[r²SCAN] RbCdRhF6 in No. 74: electron effective mass = 2.00 m0
[r²SCAN] L21 Ru2TaAl: average Ru Bader charge = -1.64 e, average Ta Bader charge = 1.41 e, average Al Bader charge = 1.88 e
[r²SCAN] CaIrZn11 in C2/m: 5d-projected electron count per Ir site in the occupied bands = 8.6, occupied Ir 5d band center relative to the Fermi level = -2.85 eV, 3d-projected electron count per Zn site in the occupied bands = 10, occupied Zn 3d band center relative to the Fermi level = -7.71 eV
[r²SCAN] Fe2RhPt in No. 123: unscreened free-electron (Drude) plasma energy = 4.28 eV, unscreened plasma energy (minimum over polarisation directions) = 3.27 eV, energy of the lowest plasmon mode = 22.87 eV, absorptance averaged over the solar spectrum in the opaque limit = 35 %, visible light transmission (VLT) through a 10 nm film = 9 %, hyperbolic bandwidth = 0.02 eV
[r2SCAN+rVV10] AgHg2InSe4 in No. 8: second-order elastic constant C44 = 10.7 GPa, second-order elastic constant C55 = 13.4 GPa, second-order elastic constant C66 = 10.8 GPa, second-order elastic constant C15 = 8.7 GPa, second-order elastic constant C25 = 0.7 GPa, second-order elastic constant C35 = 1.2 GPa
[r2SCAN+rVV10 shifted to the HSE06 gap] Tl3NdDy2Te6 in No. 12: long-wavelength limit of the optical refractive index n∞ = 3.01, clamped-ion dielectric permittivity ε(∞) = 9.09, 589 nm refractive index = 3.55, zero-frequency electronic birefringence Δn(0) = 0.050, optical anisotropy Δn (589 nm) = 0.042, photon energy at which the direct absorption coefficient reaches 1 μm⁻¹ = 2.25 eV
[r2SCAN + SOC] AgIn5Te8 in No. 5: valence-band spin-orbit splitting ΔSO = 0.54 eV, valence-band spin splitting Δv = 3 meV, valence-band spin-splitting coefficient α = 0.29 eV Å, conduction-band spin splitting = 6 meV, conduction band spin splitting parameter αc = 0.45 eV Å
[r²SCAN] Sc5Al2Bi2 in No. 64: theoretical band-gap energy (incl. SOC) = 0.00 eV